Relaxed structures from a DFT study of antisite disorder in Nb3Al (Pm-3n); long-range order parameter 0.00, where 1 is ordered and 0 random

They can include metastable forms, forms that only their symmetry keeps from distorting, and reference structures, such as a clean host or a free molecule. Many lattices were held, and may come from another functional. Learned potentials proposed many of the starting structures, and made any amorphous part.

A periodic cell (48 Al and 144 Nb atoms), relaxed in PBEsol with the lattice free:
192
Lattice="0.1794 -10.3538 -10.4322 -0.3019 -10.3487 10.4274 -15.629 -0.0914 0.3598" pbc="T T T"
Al -6.403 -10.796 -7.99
Al -2.519 -12.843 -7.857
Nb -3.805 -10.286 -7.879
Nb -1.22 -10.26 -7.843
Al -14.19 -10.578 -7.558
Nb -8.993 -10.389 -7.615
Nb -11.554 -10.41 -7.496
Al -12.87 -7.867 -7.468
Nb -7.413 -8.128 -7.304
Nb -5.087 -12.911 -6.564
Nb 0.024 -12.828 -6.568
Al -0.027 -7.599 -6.555
Al -4.742 -7.617 -6.521
Nb -10.455 -13.044 -6.278
Al -10.151 -8.051 -6.191
Nb -7.443 -11.672 -5.391
Nb -5.182 -10.244 -5.369
Nb -2.674 -14.16 -5.315
Nb -2.526 -11.587 -5.269
Nb -2.469 -6.404 -5.26
Nb -2.552 -9.027 -5.238
Nb -10.533 -15.59 -4.925
Nb -13.101 -14.278 -4.902
Nb -8.197 -14.084 -4.921
Nb -12.895 -11.727 -4.91
Nb -15.504 -10.331 -4.923
Nb -7.796 -6.509 -4.886
Nb -10.406 -5.393 -4.939
Nb -10.078 -10.641 -4.843
Nb -12.706 -9.178 -4.835
Nb -13.069 -6.629 -4.828
Al -7.768 -9.124 -4.639
Al -5.296 -12.857 -3.883
Nb -0.002 -12.904 -3.943
Nb -5.204 -7.741 -3.905
Al -10.656 -13.13 -3.582
Nb -10.317 -7.9 -3.538
Nb -15.558 -7.806 -3.53
Al -4.038 -15.489 -2.902
Al -2.595 -12.955 -2.729
Al -6.424 -5.143 -2.653
Nb -2.759 -18.041 -2.623
Nb -1.399 -15.479 -2.574
Nb -3.855 -10.419 -2.605
Nb -1.252 -10.362 -2.572
Nb -2.553 -7.811 -2.618
Nb -3.797 -5.241 -2.623
Nb -1.221 -5.185 -2.604
Nb -6.622 -15.357 -2.462
Nb -6.401 -10.435 -2.525
Nb -2.569 -2.604 -2.506
Nb -7.896 -12.789 -2.429
Nb -7.889 -18.141 -2.336
Nb -14.429 -15.633 -2.258
Nb -9.198 -15.48 -2.314
Nb -11.61 -10.527 -2.308
Nb -7.697 -7.684 -2.278
Nb -13.02 -2.679 -2.308
Nb -13.141 -18.207 -2.24
Nb -11.803 -15.572 -2.246
Nb -13.057 -13.044 -2.166
Nb -14.288 -10.45 -2.213
Al -8.998 -10.131 -2.164
Nb -12.949 -7.898 -2.202
Nb -11.64 -5.275 -2.17
Nb -9.071 -5.202 -2.224
Nb -14.258 -5.306 -2.138
Nb -5.365 -18.134 -1.255
Nb -0.157 -18.149 -1.342
Nb -5.078 -7.866 -1.273
Nb -5.196 -2.66 -1.262
Nb -5.14 -13.075 -1.193
Nb -10.414 -2.569 -1.073
Nb -10.51 -18.148 -0.999
Al -10.385 -13.157 -1.002
Nb -15.649 -13.058 -0.987
Al -15.546 -2.594 -0.953
Nb -15.589 -7.853 -0.856
Nb -10.328 -7.835 -0.923
Al -2.503 -11.678 -0.356
Al -2.564 -14.254 -0.177
Nb -2.844 -19.374 -0.077
Al -2.444 -16.794 -0.134
Al -5.067 -5.286 -0.059
Al -0.238 -20.688 -0.004
Nb -2.498 -6.507 -0.027
Al -7.678 -3.965 -0.04
Nb -2.672 -1.272 0.012
Al -5.346 -15.572 0.107
Nb -5.092 -10.564 0.112
Nb -2.61 -9.092 0.085
Al -2.656 -3.892 0.079
Nb -7.93 -1.351 0.116
Al -10.614 -20.681 0.198
Nb -7.772 -11.729 0.205
Nb -10.413 -10.533 0.217
Nb -7.735 -9.138 0.197
Al -12.998 -3.951 0.193
Nb -13.192 -19.455 0.339
Nb -7.978 -19.491 0.321
Nb -7.878 -16.935 0.291
Al -15.657 -15.673 0.295
Nb -7.919 -14.317 0.271
Al -13.063 -11.719 0.341
Nb -13.084 -1.342 0.279
Nb -13.145 -16.929 0.412
Nb -10.518 -15.607 0.367
Nb -13.166 -14.359 0.39
Nb -12.969 -9.105 0.441
Al -8.013 -6.53 0.35
Al -15.604 -5.304 0.419
Nb -15.626 -10.547 0.516
Nb -12.982 -6.555 0.452
Nb -10.34 -4.992 0.505
Nb -0.152 -18.138 1.244
Nb -5.222 -7.822 1.306
Nb -5.282 -2.713 1.257
Nb -0.067 -2.592 1.315
Al -5.499 -18.25 1.377
Al -5.593 -13.041 1.445
Al -10.596 -2.298 1.542
Nb -10.533 -18.198 1.601
Nb -10.487 -13.072 1.64
Nb -10.327 -7.853 1.615
Al -15.674 -13.218 1.665
Nb -15.593 -7.88 1.714
Nb -2.785 -12.788 2.227
Al -6.489 -5.229 2.34
Nb -2.763 -17.971 2.384
Nb -1.481 -15.401 2.479
Nb -1.395 -5.106 2.534
Al -11.761 -10.468 2.642
Nb -3.931 -5.135 2.56
Nb -8.009 -2.811 2.58
Nb -6.654 -15.697 2.718
Nb -6.611 -10.392 2.721
Nb -1.371 -10.378 2.709
Nb -2.62 -7.698 2.684
Al -4.04 -15.332 2.806
Nb -9.157 -10.474 2.804
Nb -3.997 -10.252 2.808
Nb -13.101 -2.778 2.828
Nb -9.226 -15.798 2.907
Nb -14.532 -15.644 2.905
Al -11.888 -15.503 2.867
Nb -7.881 -13.116 2.948
Nb -7.71 -7.764 2.908
Nb -11.773 -5.367 2.912
Nb -13.239 -12.951 3.02
Nb -12.977 -7.942 3.138
Al -14.411 -5.395 3.104
Nb -9.036 -5.337 3.107
Nb -14.379 -10.38 3.219
Nb -0.22 -12.884 3.9
Al -5.152 -12.862 3.956
Nb -5.2 -7.705 4.001
Nb -10.608 -13.127 4.194
Nb -10.345 -7.877 4.196
Nb -15.723 -7.825 4.309
Nb -5.725 -5.038 5.068
Nb -2.757 -14.178 5.16
Nb -2.865 -11.684 5.228
Nb -2.885 -6.352 5.211
Nb -0.276 -5.171 5.205
Nb -5.44 -15.456 5.255
Nb -10.863 -10.41 5.321
Nb -5.431 -10.35 5.349
Al -0.319 -10.377 5.279
Al -2.826 -9.031 5.281
Nb -13.282 -14.397 5.548
Nb -8.158 -14.29 5.532
Nb -8.183 -11.71 5.482
Nb -8.039 -9.135 5.457
Nb -15.83 -15.533 5.562
Al -13.355 -11.758 5.618
Nb -13.251 -6.553 5.594
Al -8.136 -6.443 5.655
Al -13.444 -9.188 5.751
Nb -0.357 -7.8 6.548
Al -0.368 -12.967 6.579
Nb -5.527 -12.932 6.6
Nb -5.54 -7.672 6.61
Nb -10.714 -13.009 6.767
Nb -10.663 -7.82 6.822
Nb -1.645 -10.411 7.796
Nb -4.227 -10.361 7.872
Al -8.145 -12.937 8.007
Nb -9.455 -10.409 8.018
Nb -6.842 -10.397 7.967
Nb -12.057 -10.426 8.069
Nb -14.665 -10.485 8.237
Al -5.556 -10.443 10.413

A periodic cell (48 Al and 144 Nb atoms), relaxed in PBEsol with the lattice free:
192
Lattice="5.2384 -10.401 5.1914 15.585 5.1716 0.0719 0.0515 5.2333 15.5879" pbc="T T T"
Al 10.473 2.651 1.316
Nb 15.541 2.543 1.402
Al 11.764 -0.256 2.426
Nb 7.79 -2.613 2.588
Nb 9.184 0.044 2.638
Al 1.434 0.186 2.628
Nb 7.892 2.651 2.569
Nb 2.546 -2.538 2.701
Nb 4.042 0.022 2.727
Nb 6.606 0.028 2.679
Nb 16.902 -0.032 2.747
Nb 14.346 -0.131 2.806
Nb 12.858 2.354 2.787
Nb 14.347 4.897 2.823
Nb 5.25 -2.609 3.943
Al 15.539 -2.627 3.906
Nb 10.519 -2.512 3.9
Nb 10.314 2.782 3.944
Al 15.525 2.31 4.042
Nb 5.364 2.566 3.96
Al 7.736 -6.464 5.103
Al 18.126 -3.953 5.09
Al 18.289 -1.358 5.058
Nb 10.672 0.206 5.094
Al 7.929 1.329 5.13
Nb 7.889 -9.11 5.246
Al 13.063 -6.449 5.203
Nb 5.221 -5.271 5.229
Nb 15.621 -5.167 5.201
Al 10.442 -5.099 5.218
Nb 7.885 -3.865 5.217
Nb 8.008 -1.282 5.189
Nb 2.744 1.217 5.21
Nb 7.778 3.985 5.187
Nb 2.675 -3.919 5.308
Al 13.005 -3.898 5.28
Nb 2.749 -1.363 5.336
Nb 5.416 -0.045 5.286
Nb 12.946 3.82 5.263
Nb 15.681 4.989 5.26
Al 13.111 -1.322 5.384
Nb 15.755 -0.212 5.404
Al 13.342 1.203 5.438
Nb 20.713 -5.115 5.472
Al 10.631 -7.948 6.518
Nb 5.331 -2.688 6.539
Nb 15.678 -2.666 6.528
Nb 10.543 -2.499 6.455
Nb 5.278 2.593 6.527
Al 5.634 -7.703 6.571
Al 10.472 2.655 6.564
Nb 15.657 2.478 6.669
Nb 18.456 -2.681 7.608
Al 9.217 -4.873 7.689
Al 7.843 2.628 7.733
Al 14.314 5.253 7.722
Nb 4.049 -5.311 7.831
Nb 6.649 -5.19 7.825
Nb 11.796 -5.229 7.764
Nb 16.984 -5.25 7.802
Nb 14.389 -5.148 7.831
Al 7.892 -2.542 7.762
Nb 6.575 0.022 7.832
Nb 9.199 0.049 7.752
Nb 11.742 0.022 7.832
Nb 2.687 2.538 7.834
Al 9.051 5.393 7.789
Nb 8.11 -7.668 7.857
Nb 2.728 -2.689 7.912
Al 13.082 -2.608 7.896
Nb 1.356 -0.078 7.867
Nb 3.996 -0.027 7.853
Nb 14.338 -0.023 7.936
Nb 13.022 2.66 7.924
Nb 11.672 5.228 7.86
Al 16.994 -0.079 8.011
Nb 10.473 -2.596 9.045
Nb 5.353 -7.959 9.146
Nb 5.35 -2.736 9.098
Nb 15.703 -2.584 9.102
Nb 5.279 2.591 9.082
Nb 15.681 2.458 9.184
Nb 10.408 2.671 9.164
Nb 15.641 7.709 9.163
Al 7.841 3.945 10.065
Nb 10.349 -5.249 10.265
Nb 7.803 -3.919 10.344
Al 7.833 -1.278 10.343
Nb 7.726 1.354 10.311
Al 5.282 -5.299 10.393
Al 15.656 -5.138 10.415
Nb 18.259 -3.959 10.39
Nb 13.005 -3.874 10.409
Nb 18.305 -1.41 10.389
Al 2.587 -1.283 10.372
Nb 5.19 -0.051 10.401
Nb 10.322 0.054 10.381
Al 2.438 1.276 10.413
Nb 12.977 1.346 10.429
Nb 2.642 3.955 10.39
Nb 15.427 5.061 10.407
Nb 10.249 5.319 10.435
Nb 12.973 6.578 10.396
Al 7.768 -6.568 10.531
Nb 12.985 -1.3 10.452
Nb 15.661 -0.001 10.523
Nb 18.331 1.209 10.455
Al 12.68 3.97 10.517
Nb 5.245 5.069 10.556
Nb 10.37 -2.616 11.644
Nb 5.326 -7.891 11.709
Nb 5.26 -2.677 11.662
Nb 15.639 -2.605 11.699
Al 5.067 2.404 11.667
Nb 10.388 2.676 11.749
Al 15.658 2.592 11.781
Nb 15.621 7.773 11.779
Nb 7.698 2.843 12.764
Nb 9.118 -5.188 12.931
Nb 7.818 -2.555 12.935
Nb 9.042 0.141 12.932
Nb 6.548 -5.191 12.983
Nb 11.66 -5.178 13.035
Nb 12.917 -2.559 13.029
Nb 18.236 -2.634 13.018
Nb 3.906 0.009 12.996
Nb 19.535 -0.025 13.049
Nb 6.485 0.122 12.976
Nb 11.634 0.066 13.021
Nb 13.079 2.574 13.033
Nb 18.188 2.587 13.001
Nb 2.622 2.676 12.983
Nb 14.297 5.2 13.034
Nb 16.863 5.203 12.999
Nb 11.74 5.284 13.009
Al 12.987 7.844 13.05
Al 14.276 -0.137 13.052
Nb 16.927 0.029 13.126
Nb 3.874 5.289 13.051
Al 6.524 5.402 13.147
Al 9.108 5.385 13.104
Nb 5.242 2.648 14.247
Al 10.367 -2.744 14.299
Nb 5.216 -2.576 14.297
Nb 15.638 -2.547 14.319
Nb 10.413 2.646 14.319
Nb 10.377 7.854 14.288
Nb 15.618 2.58 14.366
Nb 15.576 7.827 14.368
Nb 7.809 1.323 15.504
Nb 7.835 3.921 15.495
Nb 5.222 -5.183 15.622
Nb 7.859 -3.855 15.617
Nb 7.788 -1.296 15.603
Nb 13.021 -1.324 15.645
Nb 10.386 -0.113 15.643
Al 5.22 0.038 15.563
Al 15.607 0.011 15.648
Al 12.804 1.286 15.608
Nb 18.191 1.299 15.635
Nb 2.648 1.35 15.56
Nb 13.113 3.898 15.577
Nb 18.235 3.897 15.599
Nb 5.25 5.206 15.626
Nb 10.466 5.277 15.592
Nb 7.85 6.531 15.561
Nb 13.069 6.478 15.649
Nb 18.187 -1.255 15.675
Nb 2.664 3.958 15.7
Nb 15.668 5.156 15.704
Nb 13.048 9.05 15.68
Nb 12.86 -3.903 15.756
Nb 10.37 -2.673 16.935
Nb 5.266 -2.556 16.892
Nb 15.623 -2.514 16.911
Al 5.183 2.586 16.905
Nb 10.414 2.63 16.906
Al 15.781 2.665 16.981
Al 13.079 2.591 18.104
Al 18.321 2.615 18.149
Al 7.777 -2.578 18.203
Nb 6.547 0.029 18.206
Nb 3.95 0.089 18.209
Nb 11.738 0.064 18.232
Nb 6.514 -5.13 18.289
Nb 12.945 -2.47 18.285
Nb 9.159 0.022 18.26
Nb 14.316 0.063 18.256
Nb 16.895 0.073 18.257
Nb 19.513 0.002 18.355
Nb 5.175 -2.61 19.547
Al 10.33 -2.583 19.553

A periodic cell (48 Al and 144 Nb atoms), relaxed in PBEsol with the lattice free:
192
Lattice="-0.0861 -10.3346 -10.3483 -0.1539 -10.4343 10.4475 -15.6524 -5.3719 0.0754" pbc="T T T"
Al -10.488 -13.14 -9.017
Al -5.41 -13.022 -8.978
Nb -2.727 -12.929 -7.771
Nb -6.5 -10.424 -7.78
Nb -3.921 -10.343 -7.769
Al -13.209 -13.223 -7.685
Nb -7.925 -12.898 -7.66
Nb -1.339 -10.392 -7.712
Nb -14.468 -15.82 -7.643
Al -11.846 -15.783 -7.556
Nb -9.22 -15.428 -7.479
Nb -0.081 -7.763 -6.457
Nb -10.561 -13.137 -6.385
Al -0.164 -12.924 -6.436
Nb -5.296 -12.917 -6.346
Nb -10.506 -10.514 -5.265
Nb -13.222 -19.635 -5.161
Al -7.712 -16.888 -5.182
Nb -13.161 -11.896 -5.158
Nb -2.663 -9.113 -5.163
Nb -7.854 -9.039 -5.163
Nb -13.095 -17.051 -5.061
Al -15.72 -15.708 -5.07
Nb -5.249 -15.568 -5.052
Nb -13.144 -14.471 -5.087
Nb -7.924 -11.658 -5.114
Nb -2.655 -11.659 -5.109
Nb -5.264 -10.34 -5.135
Nb -2.68 -6.496 -5.129
Nb -15.784 -20.907 -4.979
Nb -10.454 -15.831 -5.023
Al -7.903 -14.306 -5.025
Nb -2.658 -14.203 -5.032
Nb -10.537 -7.886 -3.92
Nb -0.096 -7.807 -3.87
Al -10.71 -18.419 -3.783
Al -15.67 -18.268 -3.794
Nb -5.345 -18.234 -3.838
Nb -10.492 -13.11 -3.827
Nb -5.338 -12.966 -3.773
Nb -5.322 -7.733 -3.848
Nb -9.231 -10.296 -2.666
Nb -6.671 -15.658 -2.552
Nb -11.829 -10.563 -2.643
Nb -13.178 -8.02 -2.554
Nb -2.708 -7.774 -2.555
Nb -1.434 -5.15 -2.648
Nb -11.876 -20.936 -2.467
Nb -9.345 -20.78 -2.522
Al -7.938 -18.239 -2.525
Nb -14.415 -15.804 -2.475
Nb -4.088 -15.583 -2.526
Nb -13.104 -13.186 -2.536
Al -2.8 -12.96 -2.471
Nb -8.003 -12.916 -2.5
Nb -14.454 -10.584 -2.547
Nb -4.005 -10.365 -2.505
Nb -1.381 -10.431 -2.527
Nb -6.65 -10.264 -2.516
Nb -8.047 -7.633 -2.468
Nb -6.664 -5.066 -2.493
Nb -14.45 -21.045 -2.448
Nb -13.177 -18.4 -2.414
Al -2.78 -18.125 -2.437
Nb -11.779 -15.819 -2.402
Al -1.448 -15.592 -2.412
Nb -9.238 -15.561 -2.323
Al -4.042 -5.315 -2.338
Nb -0.139 -2.599 -1.35
Nb -0.172 -13.053 -1.252
Al -10.455 -18.283 -1.196
Nb -5.339 -18.287 -1.201
Al -10.643 -13.311 -1.201
Nb -15.729 -13.154 -1.168
Nb -5.368 -12.989 -1.228
Al -10.661 -8.082 -1.247
Nb -5.391 -7.749 -1.225
Nb -15.84 -23.571 -1.101
Al -7.806 -14.309 -0.098
Nb -10.428 -10.704 -0.117
Nb -2.787 -3.854 -0.062
Nb -7.957 -22.063 0.004
Nb -5.127 -21.06 -0.007
Nb -8.032 -9.058 0.024
Nb -2.67 -9.038 0.046
Nb -2.706 -6.452 0.036
Al -2.268 -1.278 0.005
Nb -15.767 -20.991 0.122
Nb -10.565 -20.909 0.134
Nb -7.92 -19.546 0.06
Al -13.174 -17.09 0.12
Nb -7.898 -16.968 0.09
Nb -2.767 -16.823 0.142
Nb -15.693 -15.753 0.101
Nb -5.361 -15.643 0.109
Nb -2.771 -14.26 0.088
Nb -13.101 -11.865 0.097
Al -7.75 -11.709 0.127
Nb -2.729 -11.675 0.092
Nb -5.351 -10.328 0.061
Nb -13.1 -9.355 0.064
Nb -12.97 -6.728 0.118
Al -7.597 -6.457 0.102
Al -15.521 -5.394 0.084
Al -5.3 -5.171 0.111
Nb -0.145 -5.163 0.08
Nb -7.935 -3.854 0.081
Nb -13.217 -24.925 0.178
Nb -13.196 -22.364 0.157
Nb -13.141 -19.742 0.153
Al -2.722 -19.464 0.211
Nb -13.09 -14.45 0.157
Nb -10.26 -5.573 0.276
Nb -10.407 -15.658 0.354
Al -10.696 -12.977 1.317
Al -10.602 -8.339 1.29
Nb -0.039 -2.638 1.265
Nb -15.691 -18.367 1.377
Nb -10.484 -18.266 1.439
Nb -5.3 -18.267 1.354
Nb -5.378 -12.972 1.407
Nb -5.355 -7.807 1.379
Nb -0.107 -7.754 1.4
Nb -15.864 -23.574 1.474
Nb -8.058 -13.238 2.526
Al -4.057 -10.384 2.515
Nb -11.789 -10.635 2.63
Nb -9.233 -10.568 2.602
Nb -6.689 -10.414 2.624
Nb -1.412 -10.243 2.641
Nb -8.025 -7.743 2.594
Al -2.715 -7.718 2.582
Al -11.911 -21.054 2.679
Nb -14.544 -21.029 2.709
Nb -9.274 -20.755 2.667
Nb -13.108 -18.45 2.67
Al -7.889 -18.264 2.688
Al -2.781 -18.176 2.737
Nb -14.511 -15.869 2.701
Nb -6.641 -15.67 2.735
Nb -1.503 -15.607 2.652
Nb -2.61 -12.867 2.747
Al -14.429 -10.733 2.704
Nb -13.113 -8.048 2.665
Nb -3.983 -5.168 2.674
Nb -1.415 -5.133 2.723
Al -11.862 -15.91 2.778
Nb -4.054 -15.583 2.781
Nb -13.093 -13.313 2.778
Nb -6.504 -5.134 2.755
Al -9.306 -15.807 3.027
Nb -10.505 -13.118 3.908
Nb -10.484 -7.935 3.894
Nb -5.284 -7.886 3.931
Al -15.588 -18.453 3.982
Nb -10.554 -18.232 4.016
Nb -5.394 -18.189 3.981
Nb -5.308 -13.008 3.98
Nb -0.198 -7.785 3.987
Nb -0.297 -15.598 5.199
Al -2.819 -14.278 5.204
Nb -13.056 -11.928 5.235
Nb -8.004 -11.749 5.182
Nb -0.317 -10.555 5.241
Al -10.552 -10.51 5.181
Nb -5.361 -10.456 5.222
Nb -7.996 -9.197 5.206
Al -2.676 -9.081 5.235
Al -2.664 -6.496 5.157
Nb -13.322 -19.743 5.292
Nb -13.316 -17.16 5.269
Nb -8.028 -16.919 5.332
Nb -8.041 -14.355 5.256
Al -2.838 -11.691 5.341
Nb -10.859 -15.512 5.382
Nb -5.352 -15.548 5.442
Al -13.59 -14.54 5.354
Al -5.769 -12.99 6.529
Nb -0.446 -13.048 6.541
Al -10.454 -12.881 6.547
Nb -0.114 -7.848 6.584
Al -4.142 -10.288 7.744
Nb -13.065 -13.325 7.837
Nb -14.61 -15.846 7.901
Al -8.129 -13.007 7.881
Nb -3.158 -12.978 7.854
Nb -1.524 -10.435 7.867
Nb -11.946 -16.022 8.04
Nb -9.403 -15.553 7.971
Al -6.643 -10.439 7.951
Nb -5.568 -13.162 9.143
Nb -10.603 -13.254 9.18
